First-principles data

Within r²SCAN+rVV10, cubic V<sub>3</sub>Sn(111)/tetragonal Pt<sub>2</sub>Si(101) is found to have an ideal work of separation of 4.19 J/m², a smallest cross-interface atomic separation of 2.53 Å and a contact potential difference Φ(V<sub>3</sub>Sn) − Φ(Pt<sub>2</sub>Si) of -1.01 eV. Within r²SCAN+rVV10, tetragonal Cu<sub>2</sub>HgGeS<sub>4</sub>(110)/rhombohedral KErTe<sub>2</sub>(10-14) is found to have an ideal work of separation of 0.50 J/m², a smallest cross-interface atomic separation of 2.50 Å and a dipole potential step across the interface of 1.06 eV. Within r²SCAN+rVV10, orthorhombic AuSn<sub>4</sub>(110)/hexagonal Ru(0001) is found to have an ideal work of separation of 3.01 J/m², a smallest cross-interface atomic separation of 2.57 Å and a contact potential difference Φ(AuSn<sub>4</sub>) − Φ(Ru) of -0.79 eV. Cmc21 Ag5SbS4(110) on R-3m GeSb2Te4(0001) was studied in r²SCAN+rVV10, where its ideal work of separation equals 0.27 J/m², its smallest cross-interface atomic separation equals 2.93 Å and its dipole potential step across the interface equals 0.18 eV. Cu2ZnGeS4(110) (I-42m)/Sc2S3(001) (Fddd) was studied in r²SCAN+rVV10, where its ideal work of separation equals 0.83 J/m², its smallest cross-interface atomic separation equals 2.19 Å and its dipole potential step across the interface equals 0.21 eV. Within r²SCAN+rVV10, cubic TaC(100)/tetragonal BaTiO<sub>3</sub>(100) (remark: this method failed a lab check: work of separation) is found to have an ideal work of separation of 1.53 J/m². rhombohedral As(0001)/rhombohedral MgAl<sub>2</sub>Se<sub>4</sub>(0001) was studied in r²SCAN+rVV10 (remark: this method failed a lab check: work of separation), where its ideal work of separation equals 0.28 J/m². Within r²SCAN+rVV10, Pm-3m ThTe(110) on P-4m2 Ga2AsP(100) [zincblende (110)] (remark: this method failed a lab check: work of separation) is found to have an ideal work of separation of 1.84 J/m². Within r²SCAN+rVV10, RuAl(110) on fluorite-type CoSi<sub>2</sub>(111) (remark: this method failed its lab check) is found to have an ideal work of separation of 3.82 J/m², a work of adhesion (capped at twice the metal surface energy) of 3.82 J/m² and an angle of contact of 66 °. In(101) on scheelite-type PbWO<sub>4</sub>(101) was studied in r²SCAN+rVV10 (remark: this method failed a lab check: a work of adhesion's change between two substrates), where its ideal work of separation equals 0.42 J/m², its work of adhesion (capped at twice the metal surface energy) equals 0.42 J/m² and its angle of contact equals 100 °. Within r²SCAN+rVV10, P63/mmc NbSe2(0001) on I4/mmm Pt2Si(101) is found to have an ideal work of separation of 1.09 J/m², a smallest cross-interface atomic separation of 2.58 Å and a contact potential difference Φ(NbSe<sub>2</sub>) − Φ(Pt<sub>2</sub>Si) of 0.75 eV. tetragonal CoPt(101)/zircon-type NbBO<sub>4</sub>(110) was studied in r²SCAN+rVV10 (remark: this method failed a lab check: work of separation), where its ideal work of separation equals 1.40 J/m². Within r²SCAN+rVV10, R32 Ni3Se2(10-11) on P-3m1 Sc2C(0001) is found to have an ideal work of separation of 2.99 J/m², a smallest cross-interface atomic separation of 2.57 Å and a contact potential difference Φ(Ni<sub>3</sub>Se<sub>2</sub>) − Φ(Sc<sub>2</sub>C) of 0.39 eV. B2 SmRh(110)/hexagonal GaN(10-10) was studied in r²SCAN+rVV10 (remark: this method failed a lab check: work of separation), where its ideal work of separation equals 2.17 J/m². Within r²SCAN+rVV10, orthorhombic CaB<sub>2</sub>O<sub>4</sub>(101)/cubic SrSe(100) is found to have an ideal work of separation of 0.59 J/m², a smallest cross-interface atomic separation of 2.57 Å and a dipole potential step across the interface of -0.10 eV. Within r²SCAN+rVV10, hexagonal NbN(10-10)/cubic FeNi<sub>3</sub>(110) is found to have an ideal work of separation of 2.72 J/m², a smallest cross-interface atomic separation of 1.84 Å and a contact potential difference Φ(NbN) − Φ(FeNi<sub>3</sub>) of 1.32 eV. tetragonal AlGaAs<sub>2</sub>(100) [zincblende (110)]/orthorhombic BaB<sub>2</sub>Se<sub>6</sub>(001) was studied in r²SCAN+rVV10, where its ideal work of separation equals 0.41 J/m², its smallest cross-interface atomic separation equals 2.36 Å and its dipole potential step across the interface equals -0.82 eV. Within r²SCAN+rVV10, cubic PtAl(100)/anti-ThCr2Si2-type Gd<sub>2</sub>BiO<sub>2</sub>(001) is found to have an ideal work of separation of 2.57 J/m², a smallest cross-interface atomic separation of 2.77 Å and a contact potential difference Φ(PtAl) − Φ(Gd<sub>2</sub>BiO<sub>2</sub>) of 0.60 eV. tetragonal ZrH<sub>2</sub>(112)/B1 LaBi(100) was studied in r²SCAN+rVV10, where its ideal work of separation equals 1.27 J/m², its smallest cross-interface atomic separation equals 2.65 Å and its contact potential difference Φ(ZrH<sub>2</sub>) − Φ(LaBi) equals -0.67 eV. Within r²SCAN+rVV10, delafossite PtCoO<sub>2</sub>(0001)/monoclinic Lu<sub>2</sub>WO<sub>6</sub>(001) (remark: this method failed a lab check: work of separation) is found to have an ideal work of separation of 3.14 J/m². Within r²SCAN+rVV10, P4/mmm TiAlN2(001) [rock salt (100)] on P-1 HfZrO4(110) [baddeleyite (110)] (remark: this method failed a lab check: work of separation) is found to have an ideal work of separation of 1.69 J/m². Within r²SCAN+rVV10, TiAl(101) on N-terminated ε-Fe2N-type Ta<sub>2</sub>N(−12−11) (remark: this method failed its lab check) is found to have an ideal work of separation of 3.57 J/m², a work of adhesion (capped at twice the metal surface energy) of 3.57 J/m² and an angle of contact of 42 °. Within r²SCAN+rVV10, Na(110) on ZrO<sub>2</sub>(001) (tetragonal zirconia type) (remark: this method failed a lab check: a work of adhesion's change between two substrates) is found to have an ideal work of separation of 0.77 J/m², a work of adhesion (capped at twice the metal surface energy) of 0.53 J/m² and an angle of contact of 0 °. Within r²SCAN+rVV10, B2 YbIn(111)/corundum-type Mg<sub>4</sub>Nb<sub>2</sub>O<sub>9</sub>(0001) (remark: this method failed a lab check: work of separation) is found to have an ideal work of separation of 1.95 J/m².